Computed values

We ran PBEsol on ordered Cd0.2Mg0.8S0.2Se0.8 (I-4m2) (remark: without LO-TO splitting) and found that its highest-frequency Γ mode without LO–TO splitting is 347 cm-1.

When AgPdPtHf (I-4m2) is calculated with PBEsol (remark: without LO-TO splitting), the highest-frequency Γ mode without LO–TO splitting is 181 cm-1.

When SnPt2AlSr (I-4m2) is calculated with GAM (remark: without LO-TO splitting), the highest-frequency Γ mode without LO–TO splitting is 234 cm-1.

When Ir2Nb3Zr3 (Pmm2) is calculated with PBEsol (remark: without LO-TO splitting), the highest-frequency Γ mode without LO–TO splitting is 282 cm-1.

When Zr2CaTeO8 (Cmmm) is calculated with HSEsol (remark: without LO-TO splitting), the highest-frequency Γ mode without LO–TO splitting is 828 cm-1.

We ran HSE06 on Zr2Co2NiIr (C2/m) (remark: without LO-TO splitting) and found that its highest-frequency Γ mode without LO–TO splitting is 324 cm-1.

We ran PET-OMat-S (machine-learned potential) on Al2RhPt (I4/mmm) (remark: without LO-TO splitting) and found that its highest-frequency Γ mode without LO–TO splitting is 324 cm-1.

We ran r2SCAN on MnCaS2O8 (C2/m) (remark: without LO-TO splitting) and found that its highest-frequency Γ mode without LO–TO splitting is 1239 cm-1.

We ran PBEsol on ordered Hf0.5Zr0.5O2 (P21/c) (remark: without LO-TO splitting) and found that its highest-frequency Γ mode without LO–TO splitting is 784 cm-1.

When Ca2N2Cl (C2/c) is calculated with r2SCAN (remark: without LO-TO splitting), the highest-frequency Γ mode without LO–TO splitting is 1284 cm-1.

We ran PET-MAD-S 1.6 (machine-learned potential) on ordered RbAgSe0.5Te0.5 (P-6m2) (remark: without LO-TO splitting) and found that its highest-frequency Γ mode without LO–TO splitting is 156 cm-1.

We ran PBEsol on Pd3Mg2Si (R-3m) (remark: without LO-TO splitting) and found that its highest-frequency Γ mode without LO–TO splitting is 384 cm-1.